Calculated properties

Task: estimate the TASK result for H_i point defect near the interface of a-Al2O3 on a-InGaZnO4 (depth of 4.7 Å in amorphous InGaZnO4 from interface 1, 1 O neighbor(s) in charge state +1, 1 In and 1 Zn neighbor(s) in charge state -1) (remark: one site in one model; one charge is only metastable; the glass itself may hold the carrier; includes a wider rearrangement of the stack; not converged with the cell's size; its depth differs with its charge; the same calculation in HSE06 missed its lab check).
Answer: transition level above valence band of amorphous InGaZnO4 (+1/-1) 2.57 eV

Task: estimate the HSE06 result for an O vacancy near the interface of amorphous SiO2 on amorphous InGaZnO4 (1.5 Å into the amorphous SiO2 from interface 2, at a site bonded to 2 Si) (remark: one site in one model; one charge is only metastable; includes a wider rearrangement of the stack; not converged with the cell's size; this method missed its lab check).
Answer: transition level above valence band of amorphous InGaZnO4 (+2/+1) 4.86 eV, transition level below conduction band of amorphous InGaZnO4 (+2/+1) -2.24 eV, transition level above valence band of amorphous SiO2 (+2/+1) 5.92 eV and transition level below conduction band of amorphous SiO2 (+2/+1) 1.55 eV